DFT results

GeBi3SbS7 (P3m1), -2% biaxial strain in the (0001) plane | DFT (r2SCAN) | calculated smallest direct gap 0.797 eV
gadolinium ruthenium antimonide (GdRu4Sb12) (Im-3) | PBE+U | lattice constant a 9.378 Å